Simulation summary

## Sr4SbAsO [I4mm], H_{i} center
hybrid DFT (HSE06) results
(-/+) defect level above the top of the valence band: 0.90 eV
(-/+) defect level below the bottom of the conduction band: 0.84 eV